2D heterostructure WS$_2$/BiTeCl
functional: r2SCAN+rVV10 with HSE06 band edges
remark: unreliable, as it has next to no gap
band offset CBM(WS$_2$) − CBM(BiTeCl): 2.016 eV

2D heterostructure BiTeBr/SnSe$_2$
functional: r2SCAN+rVV10 with HSE06 band edges
band offset CBM(BiTeBr) − CBM(SnSe$_2$): -0.633 eV

2D heterostructure Bi$_2$Te$_3$/ZrS$_2$
functional: r2SCAN+rVV10 with HSE06 band edges
band offset CBM(Bi$_2$Te$_3$) − CBM(ZrS$_2$): -0.239 eV

2D heterostructure Bi$_2$Se$_3$/MoSi$_2$N$_4$
functional: r2SCAN+rVV10 with HSE06 band edges
band offset CBM(Bi$_2$Se$_3$) − CBM(MoSi$_2$N$_4$): -1.908 eV

2D heterostructure Mo$_x$W$_{1-x}$Te$_2$ (x = 0.5)/BiTeI
functional: r2SCAN+rVV10 with HSE06 band edges
remark: unreliable, as it has next to no gap
band offset CBM(Mo$_{0.5}$W$_{0.5}$Te$_2$) − CBM(BiTeI): 1.661 eV

2D heterostructure GeI$_2$/BiClTe
functional: r2SCAN+rVV10 with HSE06 band edges
band offset CBM(GeI$_2$) − CBM(BiClTe): 0.936 eV

2D heterostructure PbI$_2$/HfNBr
functional: r2SCAN+rVV10 with HSE06 band edges
band offset CBM(PbI$_2$) − CBM(HfNBr): -0.299 eV

2D heterostructure BiBrTe/GaSe
functional: r2SCAN+rVV10 with HSE06 band edges
band offset CBM(BiBrTe) − CBM(GaSe): -1.251 eV

2D heterostructure BiBrTe/In2Se3-tet
functional: r2SCAN+rVV10 with HSE06 band edges
band offset CBM(BiBrTe) − CBM(In$_2$Se$_3$-tet): -0.646 eV

ZnPS3 on PbI2
functional: r2SCAN+rVV10 with HSE06 band edges
band offset CBM(ZnPS$_3$) − CBM(PbI$_2$): 0.981 eV

2D heterostructure Bi$_2$Se$_3$/In2Se3-oct
functional: r2SCAN+rVV10 with HSE06 band edges
band offset CBM(Bi$_2$Se$_3$) − CBM(In$_2$Se$_3$-oct): -0.198 eV

GaSe on Bi2Te2S
functional: r2SCAN+rVV10 with HSE06 band edges
band offset CBM(GaSe) − CBM(Bi$_2$Te$_2$S): 1.641 eV

2D heterostructure HfSe$_3$/BiOBr
functional: r2SCAN+rVV10 with HSE06 band edges
band offset CBM(HfSe$_3$) − CBM(BiOBr): 0.279 eV

2D heterostructure PdS$_2$/BiTeI
functional: r2SCAN+rVV10 with HSE06 band edges
band offset CBM(PdS$_2$) − CBM(BiTeI): 1.374 eV

WTe2 on PbI2
functional: r2SCAN+rVV10 with HSE06 band edges
band offset CBM(WTe$_2$) − CBM(PbI$_2$): 0.738 eV

2D heterostructure phosphorene/PbBi$_2$Te$_4$
functional: r2SCAN+rVV10 with HSE06 band edges
band offset CBM(phosphorene) − CBM(PbBi$_2$Te$_4$): 1.250 eV